At the r2SCAN+rVV10 level, a 2D form of NbMoS3Se (+1.5% uniaxial strain along the shortest lattice vector) shows an electronic density of states near the Fermi level (within about 0.2 eV) of 0.402 states/eV per atom.

According to PBE, CuZnO2 (P-4m2) has an electronic density of states near the Fermi level (within about 0.2 eV) of 0.626 states/eV per atom, a Fermi-surface average of vF of 1.897 10⁵ m/s, a spin polarisation near the Fermi level of -46.27 % and a largest atomic spin magnetic moment of 0.513 Bohr magnetons.

According to r2SCAN, Co2AgCu (Cm) has an electronic density of states near the Fermi level (within about 0.2 eV) of 0.638 states/eV per atom, a Fermi-surface average of vF of 3.651 10⁵ m/s, a spin polarisation near the Fermi level of -57.86 % and a largest atomic spin magnetic moment of 1.943 Bohr magnetons.

At the WC level, nickel disilicide (Fm-3m) (+3% biaxial strain parallel to (001), zero out-of-plane strain) shows an electronic density of states near the Fermi level (within about 0.2 eV) of 0.322 states/eV per atom and a Fermi-surface average of vF of 6.965 10⁵ m/s.

According to LDA, Si5C (I-4m2) (-1% [001] uniaxial strain) has an electronic density of states near the Fermi level (within about 0.2 eV) of 0.051 states/eV per atom.

According to PBE, InB4Ge (Pmmm) (lattice parameters set to CdB4Ge values) has an electronic density of states near the Fermi level (within about 0.2 eV) of 0.282 states/eV per atom.

According to LDA, Ni2In3 (P-3m1) (biaxial ε∥ = -2%, (0001) plane) has an electronic density of states near the Fermi level (within about 0.2 eV) of 0.309 states/eV per atom and an avg. in-plane stress (+ = tension) of -5.001 GPa.

According to PBEsol, IrPt2NiSi4 (Pm) (biaxial ε∥ = -0.5%, (010) plane) has an electronic density of states near the Fermi level (within about 0.2 eV) of 0.246 states/eV per atom, a ΔE vs. the undeformed cell of 0.625 meV per atom and an avg. in-plane stress (+ = tension) of -1.328 GPa.

At the LDA (VWN) level, Ni4AgPdSn2 (R3m) shows an electronic density of states near the Fermi level (within about 0.2 eV) of 0.615 states/eV per atom.

At the rev-vdW-DF2 level, ReMoO6 (Amm2) shows an electronic density of states near the Fermi level (within about 0.2 eV) of 0.194 states/eV per atom.

At the LDA level, W3Re (Immm) (+1.5% [001] uniaxial strain) shows an electronic density of states near the Fermi level (within about 0.2 eV) of 0.652 states/eV per atom and a Fermi-surface average of vF of 6.197 10⁵ m/s.

At the PBE level, AuPbO2 (P6_3/mmc) (-0.8% [0001] uniaxial strain) shows an electronic density of states near the Fermi level (within about 0.2 eV) of 0.367 states/eV per atom, a ΔE vs. the undeformed cell of 0.405 meV per atom and a uniaxial stress (+ tensile, − compressive) of -0.899 GPa.

According to PBEsol, silver nickelate (P-4m2) has an electronic density of states near the Fermi level (within about 0.2 eV) of 0.674 states/eV per atom.

According to r2SCAN, rock-salt silver fluoride (Fm-3m) (biaxial ε∥ = +0.5%, (110) plane) (remark: doubtful) has an electronic density of states near the Fermi level (within about 0.2 eV) of 0.094 states/eV per atom.

According to r2SCAN+D3(BJ), TaWS2Se2 (P3m1) has an electronic density of states near the Fermi level (within about 0.2 eV) of 0.402 states/eV per atom.

According to PBE+D3(BJ), In3AlNSb3 (Pmm2) has an electronic density of states near the Fermi level (within about 0.2 eV) of 0.204 states/eV per atom.